Calculated properties

compound, symmetry, method, result
ScBe4C2N, P21/m, r2SCAN meta-GGA, density 3.12 g/cm3; energy above the lowest-energy combination of other phases 47 meV atom⁻¹; cohesive energy Ec 5.62 eV/atom
hexagonal Ni3HgO4, "P6_3/mmc, No. 194", r2SCAN+U, density 8.43 g/cm3; energy above the lowest-energy combination of other phases 24 meV atom⁻¹
Bi2FeTe5, Pm, r2SCAN+rVV10, total magnetic moment per atom 0.0 μB/atom
orthorhombic AuYO3, "Pbcm, No. 57", "the learned potential PET-MAD, at its own relaxed structure and not DFT's", mean atomic volume of the MLFF-optimized structure 13.47 A^3/atom; MLFF-predicted E_form after MLFF relaxation -2.094 eV/atom; machine-learned force field energy above the hull of competing phases at MLFF-optimised geometries -25 meV atom⁻¹
ZnFeInO4, P4/mmm, r2SCAN+U, mean atomic volume 14 A^3/atom
orthorhombic Li5N, "Pmmm, No. 47", r2SCAN meta-GGA, density 0.92 g/cm3; energy above the lowest-energy combination of other phases 16 meV atom⁻¹; cohesive energy Ec 2.39 eV/atom; Fermi-level density of states 0.16 per eV per atom
orthorhombic GaIn3Fe6MnGeO18, "Pnn2, No. 34", r2SCAN+U, bulk modulus K 187 GPa
monoclinic GaSiBO5, "P2_1/c, No. 14", r2SCAN meta-GGA, mean atomic volume 12 A^3/atom
orthorhombic Be4SiN4(011) surface, "Pmma, No. 51", r2SCAN meta-GGA, IP 4.4 eV
In2Ge2Te5, P1, r2SCAN+rVV10, density 5.83 g/cm3; energy above the lowest-energy combination of other phases 45 meV atom⁻¹; cohesive energy Ec 3.11 eV/atom
BeAl2SiP4, I-4, r2SCAN meta-GGA, formation enthalpy -0.6 eV/atom
tetragonal Al3Co2Mn2, "I4/mmm, No. 139", r2SCAN meta-GGA, maximum magnetic moment on an individual atom 3.14 μ_B; Js 0.00 T; spin polarization ratio at the Fermi energy (absolute value) 0.00 %; energy change from FM to the most stable non-FM ordering -41 meV per magnetic atom
orthorhombic Ge4Te, "Cmcm, No. 63", r2SCAN+rVV10, bulk modulus K 44 GPa
monoclinic IrAu2Pt2O5, "Pm, No. 6", "PET-OMat, harmonic, on a structure that the potential relaxed and DFT didn't", "minimum optical mode frequency at Γ from a machine-learning force field (MLFF, imaginary modes negative) 5 1/cm; highest Γ-point phonon frequency without LO-TO splitting (machine-learning potential) 725 1/cm; lowest cell-doubling zone-boundary phonon frequency (MLIP, imaginary modes shown as negative) -19 1/cm; wavenumber of the largest imaginary mode from a machine-learned force field (written as negative, 0 if absent) -19 1/cm; highest phonon frequency from a machine-learned interatomic potential 730 1/cm"
tetragonal Ni9TiSi2, "P4/mmm, No. 123", r2SCAN meta-GGA, density 8.16 g/cm3; energy above the lowest-energy combination of other phases 6 meV atom⁻¹; cohesive energy Ec 5.10 eV/atom; Fermi-level density of states 0.40 per eV per atom
cubic Tc2La2O7, "Fd-3m, No. 227", r2SCAN meta-GGA, density 6.62 g/cm3; energy above the lowest-energy combination of other phases -28 meV atom⁻¹; cohesive energy Ec 6.34 eV/atom